First-principles data

HSE06-D3(BJ)//r²SCAN+rVV10 gives tetrakis(tert-butoxo)hafnium adsorbed on a full inhibitor layer of bis(dimethylamino)dimethylsilane (bound by SiMe2(NMe2)2 + H* → SiC4H12N* + C2H7N; 2.1 per nm²), less one molecule per cell, on amorphous SiO2 with 4.1 OH per nm² (1.45 nm² cell) (remark: not checked against measurements; crowded by its periodic images; one patch of a glass that a learned potential made; the reference layer relaxed to a lower form; the slab has a lower form) a molecular adsorption energy, E(surface + molecule) − E(surface) − E(molecule) of -1.12 eV.
optB88-vdW//r²SCAN+rVV10 predicts that tricarbonyl(trimethylenemethane)ruthenium adsorbed on a full inhibitor layer of thiophene (bound by thiophene → C4H4S*; 2.5 per nm²), less one molecule per cell, on Ru(0001) (clean surface) (1.57 nm² supercell) (remark: not checked against measurements; it binds more strongly between the inhibitors) has a molecular adsorption energy, E(surface + molecule) − E(surface) − E(molecule) of -0.85 eV.
HSE06-D3(BJ)//r²SCAN+rVV10 predicts that tetrakis(dimethylamido)hafnium adsorbed on a full inhibitor layer of butylamine (bound by BuNH2 → C4H11N*; 1.7 per nm²), less one molecule per cell, on amorphous Si3N4 with 4.3 NH2 and 4.3 NH per nm² (1.16 nm² cell) (remark: not checked against measurements; one patch of a glass that a learned potential made; the slab has a lower form) has a molecular adsorption energy, E(surface + molecule) − E(surface) − E(molecule) of -1.53 eV.
optB88-vdW//r²SCAN+rVV10 gives HfCl4 adsorbed on a full inhibitor layer of C6H6 (bound by C6H6 → C6H5* + ½ H2; 2.7 per nm²), less one molecule per cell, on W(110) (clean surface) (1.48 nm² supercell) (remark: not checked against measurements) a molecular adsorption energy, E(surface + molecule) − E(surface) − E(molecule) of -2.54 eV.